First-principles data

Crystal  Space group  System  Functional  net magnetic moment μ [μB/atom]
LiRh₂NiC  #123  on the lattice of MgRh2NiC  WC  0.00
Ag₂MnSiS₃Se  #8  -  DSH  0.62